Calculated properties

DFT (r2SCAN) run on CoPt₃O₆ in Cmmm, P = 8 GPa (remark: not the ground state) finished: calculated bandgap = 0.5 eV
PBEsol+D3(BJ) run on NaSbSe₂ in R3̄m, -1.5% biaxial strain parallel to (112̄0) finished: mean atomic volume = 24 Å^3/atom
DFT (r2SCAN) run on tetragonal scheelite bismuth vanadate, (001) in-plane biaxial strain of +2%, no out-of-plane cell relaxation finished: average nearest-neighbor distance ⟨dNN⟩ = 1.858 angstrom, minimum first-shell coordination distance d_min of O = 1.732 angstrom, distance from O to its farthest first-shell neighbor = 1.732 angstrom
hybrid DFT (HSE06) run on Ba₂MgCd₃Ge₄ in C222, (001) in-plane biaxial strain of +1%, no out-of-plane cell relaxation finished: calculated bandgap = 0.0 eV